Calculated properties

Formula; System; Functional; Remark; Result
methylated silica glass (SiCOH) with equal numbers of methyl groups and Si atoms (simulation cell Si22C22O33H66); reaction Si-CH3 + CH3OH → Si-OCH3 + CH4 of one molecule with one Si-CH3 bond, initial state with the molecule beside one typical 1.86 Å bond, which joins the target Si (neighbors: 2 O, 2 C) to the leaving C (neighbors: 3 H, 1 Si, angles to this bond 110°, 111° and 112°); r2SCAN+rVV10; the glass is a bond-switching model; "Si···C separation of the attacked centre and the leaving atom 1.85 Å; distance between the attacked Si and the O of the molecule 3.37 Å; d(O_molecule–H_transferred) 0.97 Å; internuclear distance r from the migrating H to the leaving-group C 3.50 Å"
SiCO glass without hydrogen (carbon content 9 at.%, represented by Si42C10O64); reaction Si-C + CH3OH → Si-OCH3 + H-C of one molecule with one Si-C bond, reacted structure, one 1.95 Å bond chosen as representative, attacked Si (2 O, 2 C), leaving C (4 Si, at 96°, 103° and 127° to the bond); r2SCAN+rVV10; the glass is a bond-switching model; "Si···C separation of the attacked centre and the leaving atom 3.17 Å; distance between the attacked Si and the O of the molecule 1.65 Å; d(O_molecule–H_transferred) 1.76 Å; internuclear distance r from the migrating H to the leaving-group C 1.09 Å"
non-crystalline SiOCN with 11 atom % H (represented by Si40O40N18C10H14); reaction Si-C + HBr → Si-Br + H-C of one molecule with one Si-C bond, at one 1.86 Å bond picked as typical, with the attacked Si bonded to 2 O, 1 N and 1 C, and the leaving C to 2 H and 2 Si at angles of 109°, 110° and 112° to the bond, in the product; r2SCAN+rVV10; the glass is a bond-switching model; "Si···C separation of the attacked centre and the leaving atom 3.21 Å; distance between the attacked Si and the Br of the molecule 2.19 Å; d(Br_molecule–H_transferred) 4.85 Å; internuclear distance r from the migrating H to the leaving-group C 1.09 Å"